First-principles data

compound, space group, functional, formation energy [eV per atom]
GaV(P2O7)2, P21, r²SCAN+rVV10, -2.4
Na2ThP2, P-3m1, DFT-r2SCAN, -1.0